DFT results

When an In atom (bonded to 6 O; 3.35 Å from the defect) at interstitial H (charge -1; as a hydroxyl; nearest metals Ga at 2.3 Å, Ga at 2.8 Å, In at 3.3 Å, In at 3.3 Å and In at 3.6 Å) in amorphous InGaZnO4 (cooled at 270 K/ps) is calculated with DFT-r2SCAN (remark: not checked against measurements; a learned potential made the glass; metals trap two of the electrons, and in HSE06 such forms are almost never as stable as charge +1; without the cell's charged background, about 0.2 eV higher per unit of positive charge; with the core hole its sign may differ), the ΔEB(In 1s, initial state) with respect to the pristine-film In average is -0.28 eV and the defect-induced initial-state shift in the In 1s binding energy of the same atom is -0.03 eV.